{"formula": "m-hafnium dioxide", "case": "Nb substituting for Hf complexed with Y substituting for Hf, charge -1, spin 1/2, about C1 symmetry, nucleus: Hf with 7 O at 2.06 to 2.25 Å, 3.44 Å from the atom with the most spin", "xc": "r2SCAN on HSE06 geometries", "remark": "hardly checked against measurements for such a metal; the isotropic part lacks core polarization", "¹⁷⁷Hf isotropic hyperfine parameter a_iso [MHz]": 8.32, "¹⁷⁷Hf dipolar HFC A_dip (A∥ = A_iso + 2A_dip) [MHz]": -0.20}